DFT results

Cu2ZnGeTe2S2 (#5), temperature: 300, carriers: electrons, doping: 19 | AMSET, without screening, in r²SCAN with spin-orbit coupling | mobility of electrons at 300 K by AMSET: 1306 cm²/(V s) | Seebeck coefficient with 10¹⁹ electrons per cm³ at 300 K by AMSET: -139 μV/K | peak power factor with electrons at 300 K by AMSET: 12.3 μW/(cm K²)
WNi6Al (P4/mmm) | r²SCAN | volume: 11.4 Å³ per atom
CuMgO2 (Cmme) | HSE | free path beyond which half of the heat is carried at 300 K by the Boltzmann equation in HSE06: 48.0 nm | share of the heat-carrying phonons' scattering that is by four-phonon collisions at 300 K by the Boltzmann equation in HSE06: 8.5 % | rise in the lattice thermal conductivity in HSE06 at 300 K with one isotope of each element: 2.7 %
Sc3PbS (#62) | r²SCAN | density: 5.65 g/cm³ | energy above competing phases: 56 meV/atom | cohesive energy: 4.68 eV/atom | states at Fermi level: 0.84 per eV per atom